crystal & space group & method & result \\
\hline
tetragonal GaInLaMg2 & I4mm, tetragonal & r2SCAN & La 5d partial density of states at the Fermi level per eV per La atom 0.69; La 4f partial density of states at the Fermi level per eV per La atom 0.057; In 5s partial density of states at the Fermi level per eV per In atom 0.014; In 5p partial density of states at the Fermi level per eV per In atom 0.35; Ga 4s partial density of states at the Fermi level per eV per Ga atom 0.014; Ga 4p partial density of states at the Fermi level per eV per Ga atom 0.23 \\
CaMg14MnO16 & P4/mmm & r2SCAN+U & largest on-site spin moment (sphere-integrated) 4.18 μB \\
triclinic C10H12N2NiO6S2 & P-1, triclinic & r2SCAN+rVV10 & elastic constant C11 38.6 GPa; elastic constant C12 13.8 GPa; elastic constant C13 25.8 GPa; elastic constant C22 43.4 GPa; elastic constant C23 20.5 GPa; elastic constant C33 121 GPa \\
orthorhombic NiSi & Pmmn, orthorhombic & r2SCAN & color coordinate L* 77; CIELAB red-green coordinate a* 0.00; yellowness (b*) 4; C* (CIELAB color) 4 \\